crystal; space group; case; theory; remark; result
titanium-doped HfO2, orthorhombic, space group Pbcn (No. 60), 6.25% cation-site doping; -; polar-phase (111) in-plane lattice, ε∥ = +3%, this phase in its lowest-energy epitaxial orientation, single quasirandom Hf30Ti2O64 supercell; DFT (LDA); not checked against measurements; "shortest edge of the pseudocubic cell 4.944 Å; middle edge of the pseudocubic cell 5.122 Å; longest edge of the pseudocubic cell 5.502 Å"
Si; Fd-3m, cubic; under uniaxial tension along [110], all other stress components relaxed; DFT-PBEsol; not checked against measurements; engineering tensile strain at the peak stress 17.5 %
transition state in the aqueous cleavage of the Si-Si bond of SiH(SiH3)2-SiH3 (a cluster model of silicon) by HCl; -; "3 further explicit waters, etchant at 1 mol/L, its parts already together, direct path with no adduct; at this point: Si-Cl forms, Si-Si breaks and H transfer"; ωB97M-V/SMD//B3LYP-D4; -; "Si-Si Wiberg bond order (bond to the leaving group) 0.18; intrinsic atomic orbital charge on the central Si 0.36 e; intrinsic atomic orbital charge on the leaving Si -0.09 e; Si-Cl Wiberg bond order (forming bond) 0.69"
a 5-atom Mn cluster on Ru(0001); -; lowest heaped or upright form; r²SCAN+rVV10; -; "shortest Mn-Mn distance within the cluster 2.54 Å; shortest distance to a surface Ru atom 2.50 Å; net Bader charge on the cluster 1.71 e; net Hirshfeld spin moment on the cluster 5.3 μB; adhesion energy against the free cluster frozen in this shape (positive if bound) 11.73 eV"
aqueous [CoF(OH)(H2O)4] complex; -; octahedral, S = 3/2; B3LYP-D4/C-PCM with no outer waters; -; highest harmonic wavenumber 3837 cm-1
single gas-phase pair of neutral Li and Cr atoms; -; lowest-energy state found, separate α and β spatial orbitals; scalar-relativistic LDA; unlike r2SCAN's; "net number of unpaired spins (0.3 Å apart) 3; net number of unpaired spins (1.2 Å apart) 3"
ZnInGaO4; R3m, rhombohedral; Sb on the Ga site (Sb_Ga), ordered host, defect in charge state +2; DFT-PBEsol; its small supercell probably lowers the symmetry; "distance from Sb to O (the 3 nearest O) 1.94 Å; stretching force constant between Sb and O (the 3 nearest O) 17.4 eV/Å²; distance from Sb to O (the 4th to 5th nearest O) 1.97 Å; stretching force constant between Sb and O (the 4th to 5th nearest O) 14.0 eV/Å²"
uncoated Cu2O(111) substrate; -; ordered monolayer of the thiol C6H6S (R-SH → RS* + H*, R = phenyl, H* on a surface anion), coverage 3.23 molecules nm⁻², 1 per surface cell; rev-vdW-DF2; "this kind of calculation missed its lab check; such changes were mostly too negative; a non-stoichiometric surface may be more stable; includes a rearrangement of the surface"; change in work function on coating (the step in the vacuum level, with no band bending) -1.23 eV